Calculated properties

1. c-Si, carbon–hydrogen defect pair (C_Si–H_i), net spin moment: 1 μB for charge 0, 0 μB for charge -1: HISS (remark: such values missed their lab check) vertical optical ionization energy, electron to the conduction band, initial charge state -1 0.15 eV, vertical photoluminescence energy for hole capture at charge -1 1.27 eV